Task: estimate the MACE-MPA-0 (machine-learned potential) result for Cs2K2AuCl3 (P4/mmm).
Answer: ΔE_f -1.6 eV atom⁻¹

Q: What does r2SCAN meta-GGA give for CaLaRh2 (P4/mmm)?
A: The ΔE_f is -0.5 eV atom⁻¹.

Task: estimate the HSE06 hybrid DFT result for AgCuSb2 (Amm2) (remark: doubtful: it includes the strain energy of another functional's geometry).
Answer: ΔE_f 0.1 eV atom⁻¹

Q: What does r2SCAN meta-GGA give for WIrRh2 (Cmcm)?
A: The ΔE_f is -0.3 eV atom⁻¹.

Task: estimate the PET-OMat-S (machine-learned potential) result for RbGaCl3 (C2/m).
Answer: ΔE_f -1.7 eV atom⁻¹

Task: estimate the DFT (PBEsol) result for NiCu2Zn3 (P4/mmm).
Answer: ΔE_f -0.2 eV atom⁻¹

Task: estimate the HSE06 hybrid DFT result for Mg2CuGa3 (Pmm2).
Answer: ΔE_f -0.1 eV atom⁻¹

Task: estimate the SCAN result for SrMg2InGe (I4mm).
Answer: ΔE_f -0.5 eV atom⁻¹

Q: What does vdW-DF3-opt1 give for ZnHgSe2 (Cm)?
A: The ΔE_f is -0.4 eV atom⁻¹.

Task: estimate the DFT-LDA result for Cr4PdGaS8 (F-43m) (remark: doubtful: it includes the strain energy of another functional's geometry).
Answer: ΔE_f -0.6 eV atom⁻¹

Q: What does rSCAN give for NiRu2Al3 (P-3m1) (remark: doubtful: it includes the strain energy of another functional's geometry)?
A: The ΔE_f is -0.8 eV atom⁻¹.

Q: What does DFT (PBEsol) give for Hg3Te2Cl2 (I213)?
A: The ΔE_f is -0.4 eV atom⁻¹.